Simulation summary

crystal & space group & method & Cu–Te nearest-neighbor distance [Å] & As–Te nearest-neighbor distance [Å] \\
\hline
orthorhombic Cu$_3$AsTe$_4$ & #31 & r2SCAN+rVV10 & 2.52 & 2.65 \\